Calculated properties

| formula | space group | functional | absorption of a small sphere in water (400 to 700 nm) [μm²/μm³] | absorption of a small sphere in water (700 to 1350 nm) [μm²/μm³] |
|---|---|---|---|---|
| NaCl-type HoP | - | r2SCAN meta-GGA | 12 | 4.6 |
| Sn₆SeS₅ | C2/m | r2SCAN+rVV10 | 8.1 | 2.5 |
| SrCaN | C2/m | r2SCAN+rVV10 | 12 | 16 |
| Mo2Ni3Pt4 | C2/m | r2SCAN meta-GGA | 6.8 | 2.5 |
| Mn₂Pd₄GaSn | R-3m | r2SCAN meta-GGA | 27 | 5.9 |
| Sc₆ZnSb₂ | P-62m | r2SCAN meta-GGA | 18 | 5.4 |
| CaCu₂ | P6/mmm | r2SCAN meta-GGA | 24 | 8.9 |
| SrMnAs₂ | P4/nmm | r2SCAN meta-GGA | 20 | 9.1 |
| YNiP | P-6m2 | r2SCAN meta-GGA | 21 | 7.7 |
| CaLaIrCu | Amm2 | r2SCAN meta-GGA | 19 | 5.7 |
| Zr5BiP2 | I4/mcm | r2SCAN meta-GGA | 17 | 5.0 |
| Y₂RuZn₆ | P-3m1 | r2SCAN meta-GGA | 14 | 4.7 |
| Sc3Zr3CuTe2 | P-62m | r2SCAN meta-GGA | 16 | 5.9 |
| Ti₃MoZn₂ | Cmmm | r2SCAN meta-GGA | 11 | 4.4 |
| ScMg₅Au₆ | Immm | r2SCAN meta-GGA | 17 | 2.2 |
| Hf₂Zn₂Al | P4/mbm | r2SCAN meta-GGA | 15 | 4.4 |